Calculated properties

r2SCAN meta-GGA gives Br trapped at a vacancy of Ru in Ru2Al3 [I4/mmm] (Br next to 4 Ru and 5 Al, one Al atom moved from its own site to a site of Ru, including the vacancy's formation, Br taken from Br2 gas, removed Ru referred to the pure element) (remark: not checked against measurements) a solution energy without ZPE correction of 4.44 eV and a dissolution energy including zero-point vibrational energy of 4.47 eV.
r2SCAN meta-GGA predicts that interstitially incorporated P in amorphous TiSi (largest-void insertion with ionic relaxation, mean of the per-site values) (remark: not checked against measurements; a learned potential made the glass) has a solution energy relative to bulk P of -0.40 eV.
r2SCAN meta-GGA gives substitutional zirconium on the aluminum site in Ni₂Al₃ [P3̄m1] (lowest-energy inequivalent site) (remark: not checked against measurements) a dissolution energy of Zr with elemental bulk Zr and Al as reference states of 1.21 eV.
PBEsol on r2SCAN geometries gives a manganese interstitial in ruthenium monosilicide (RuSi) [Pm3̄m] (remark: not checked against measurements; it pushes an atom of Si off its site) a solution energy of Mn relative to bulk Mn of 6.09 eV.